According to vdW-DF2, CoRu2Ni3Si6 [P4mm] has a DOS within ~0.4 eV of E_F of 0.531 states/eV per atom.